First-principles data

We ran optB88-vdW//r2SCAN+rVV10 on the reaction Ru(EtCp)* + H2 → RuH* + EtCpH on amorphous Si3N4 with 4.3 NH2 and 4.3 NH per nm², carrying the product of N-H* + Ru(EtCp)(dmpd) → N-Ru(EtCp)* + Hdmpd (1.16 nm² cell) (remark: not checked against measurements; a lower path may exist; its edge-sharing tetrahedra may be unusually reactive; one patch of a glass that a learned potential made; the precursor's own reaction is doubtful; the reference surface relaxed to a lower form; the slab has a lower form; the surface rearranged as it relaxed) and found that its TS energy relative to separated reactants is 0.70 eV.

We ran ωB97M-V//r2SCAN+rVV10 on the reaction O-[C4H12NSi]* + HfCp2Cl2 → O-Hf(C5H5)2Cl* + [C4H12NSi]Cl (HfCp2Cl2 = dichlorobis(cyclopentadienyl)hafnium) at a full inhibitor layer of bis(dimethylamino)dimethylsilane (bound by SiMe2(NMe2)2 + H* → SiC4H12N* + C2H7N; 1.7 per nm²) on a-HfO2 slab with 6.7 surface OH per nm² (1.19 nm² cell) (remark: not checked against measurements; from a constrained structure, not a true saddle; one patch of a glass that a learned potential made) and found that its TS energy relative to separated reactants is 2.95 eV and its reaction barrier from the adsorbed state is 3.74 eV.

We ran PBE0-D3(BJ) on r2SCAN+rVV10 geometries on the reaction P-O + H2 → P-H + H-O of one molecule with one P-O bond in PSG with a 1:8 P:Si atomic ratio (modeled as Si32P4O74) (mean over 3 typical bonds) (remark: barely checked against measurements; the glass is a bond-switching model; probably about 0.2 eV too low, to judge by coupled cluster on molecules; the H passes by way of another atom; at some sites a higher saddle may lie on the way) and found that its E(TS) − E(free molecule) − E(empty glass) is 2.30 eV and its E_a (from the molecule's lowest state next to the bond) is 2.33 eV.

We ran rev-vdW-DF2//r2SCAN+rVV10 on the reaction Ru(PhEt)(Et-chd) → Ru(PhEt)* + Et-chd* (Ru(PhEt)(Et-chd) = (1-ethyl-1,4-cyclohexadiene)(ethylbenzene)ruthenium) at a full inhibitor layer of butanal (bound by butanal → C4H7O* + ½ H2; 5.6 per nm²) on bare TiN(100) slab (1.78 nm² cell) (remark: not checked against measurements; from a constrained structure, not a true saddle; its electronic state is in doubt) and found that its TS energy relative to separated reactants is 5.40 eV, its reaction barrier from the adsorbed state is 5.95 eV and its transition-state energy difference between the inhibited and uninhibited surfaces (inhibited − uninhibited, each at its best site) is 5.01 eV.

When the reaction [C5H7O2]* + Zr(NMe2)4 → NMe2* + [C5H7O2]Zr(NMe2)3* (Zr(NMe2)4 = tetrakis(dimethylamido)zirconium) at a full inhibitor layer of acetylacetone (enol) (bound by Hacac → C5H7O2* + ½ H2; 2.7 per nm²) on clean tungsten (110) surface (1.48 nm² cell) is calculated with r2SCAN+rVV10 (remark: not checked against measurements; a higher saddle may lie on the way), the TS energy relative to separated reactants is 2.20 eV and the reaction barrier from the adsorbed state is 2.98 eV.

When the reaction [C4H10N]* + HfCp(NMe2)3 → NMe2* + [C4H10N]Hf(C5H5)(NMe2)2 (HfCp(NMe2)3 = (cyclopentadienyl)tris(dimethylamido)hafnium) at a full inhibitor layer of butylamine (bound by BuNH2 → C4H10N* + ½ H2; 6.1 per nm²), less one molecule per cell, on clean copper (111) surface (1.48 nm² cell) is calculated with r2SCAN+rVV10 (remark: not checked against measurements; a higher saddle may lie on the way; an inhibitor lifts off the surface, over an unknown barrier; from a constrained structure, not a true saddle; includes a rearrangement of the surface; the top may be a constrained point on the way into the layer), the TS energy relative to separated reactants is 2.04 eV and the reaction barrier from the adsorbed state is 2.61 eV.

We ran rev-vdW-DF2//r2SCAN+rVV10 on the reaction [C8H10N]* + Hf(NMe2)4 → NMe2* + [C8H10N]Hf(NMe2)3* (Hf(NMe2)4 = tetrakis(dimethylamido)hafnium) at a full inhibitor layer of N,N-dimethylaniline (bound by PhNMe2 → C8H10N* + ½ H2; 1.9 per nm²) on clean ruthenium (0001) surface (1.57 nm² cell) (remark: not checked against measurements; a structure isn't fully relaxed; from a constrained structure, not a true saddle) and found that its TS energy relative to separated reactants is 3.54 eV and its reaction barrier from the adsorbed state is 4.30 eV.

We ran r2SCAN+rVV10 on the reaction [C2H3O2]* + Mo(CO)6 → [C2H3O2]Mo(CO)5* + CO at a full inhibitor layer of acetic acid (bound by AcOH + OH* → C2H3O2* + H2O; 3.4 per nm²) on a-SiO2 slab with 4.1 surface OH per nm² (1.45 nm² cell) (remark: not checked against measurements; from a constrained structure, not a true saddle; one patch of a glass that a learned potential made; the slab has a lower form) and found that its TS energy relative to separated reactants is 0.69 eV and its reaction barrier from the adsorbed state is 1.39 eV.